{"compound": "Cl6 K2 Sn1 Sr1", "space_group": "R3", "system": "neutral Li in an interstitial position (Liᵢ), 30-atom simulation cell, with respect to the elemental phases", "method": "DFT (PBEsol)", "E_form [eV]": -0.07}
{"compound": "Ge5 Hf1 N8", "space_group": "R-3m", "system": "neutral H in an interstitial position (Hᵢ), 28-atom simulation cell, with respect to the elemental phases", "method": "DFT (PBEsol)", "E_form [eV]": 0.95}